Simulation summary

r²SCAN ΔSCF on r²SCAN+rVV10 geometries run on clean Rh(111), surface Rh atom (bonded to 9 Rh, and to F of the adsorbate; level with the adsorbate-free surface's top heavy atom; one of 3 alike) beside adsorbed atomic F, surface coverage 1.01 nm⁻² (remark: its lab check passed, but had no case like this) finished: core-level Rh 3d5/2 binding energy (from the Fermi level, calibrated to one measured line) = 306.84 eV, core-level Rh 3d5/2 binding-energy shift (relative to the substrate's own line) = -0.38 eV, initial-state part of the Rh 3d5/2 shift (relative to the substrate's own line) = -0.39 eV, final-state (screening) part of the Rh 3d5/2 shift (relative to the substrate's own line) = 0.01 eV